Computed values

MgZnO$_{2}$ (Pmc2$_{1}$), point defect Au$_{i}$, ordered alloy, under the most favorable growth conditions for the defect, Δμ_Au = 0 eV relative to the elemental phase / r²SCAN with HSE06 band edges (remark: a lower state may be missing; an unsure finite-size correction; not checked against measurements) / formation energy at the VBM for charge state +2 1.20 eV